PBEsol run on yttrium orthoaluminate (YAlO₃) (R-3c), (11-20)-oriented surface, 7.9 Å film finished: nearest-neighbor distance averaged over all atoms = 1.928 Å, separation of the film's two opposite outermost atomic planes = 7.130 Å, min. internuclear distance = 1.821 Å